Q: What does RPBE give for Ti$_8$CN$_3$(010) (#65)?
A: The RPBE adsorption energy of N is -2.07 eV.

Task: estimate the RPBE result for Zr$_3$GeN$_2$(10-10) (#194).
Answer: RPBE adsorption energy of N -0.73 eV

Task: estimate the RPBE result for L10 iron palladium(101).
Answer: RPBE adsorption energy of N 0.26 eV

Task: estimate the RPBE result for Ir$_3$Y$_5$(0001) (#193).
Answer: RPBE adsorption energy of N -1.20 eV

Q: What does RPBE give for Pt3Au7 (C2/m)?
A: The RPBE adsorption energy of N is 1.14 eV.

Task: estimate the RPBE result for the (111) surface of Ni3Si (Pm-3m).
Answer: RPBE adsorption energy of N 0.51 eV

Q: What does RPBE give for Hf$_2$GeAs$_3$(001) (#115)?
A: The RPBE adsorption energy of N is 0.61 eV.

Task: estimate the RPBE result for Ga$_5$Ag$_{12}$Ca$_2$(11-20) (#166) (remark: relaxed again to a volume 8% larger than its try's).
Answer: RPBE adsorption energy of N 0.32 eV

Q: What does RPBE give for Pb$_3$La$_4$(310) (#220)?
A: The RPBE adsorption energy of N is -2.23 eV.

Task: estimate the RPBE result for Ga$_2$Re(131) (#70).
Answer: RPBE adsorption energy of N -0.22 eV

Task: estimate the RPBE result for Nb$_2$TiC$_2$ (#70) (remark: −2.80 eV on another face).
Answer: RPBE adsorption energy of N -3.02 eV

Task: estimate the RPBE result for the (001) surface of Cs3Hg4 (C2/m) (remark: relaxed again to a c axis 22% longer than its try's).
Answer: RPBE adsorption energy of N 2.48 eV